## Mg$_{2}$HgSe$_{3}$ (space group Cc), neutral selenium-site vacancy (V$_\text{Se}$)
HSE results
net magnetic moment of the vacancy supercell relative to the pristine supercell: 0.00 μ_B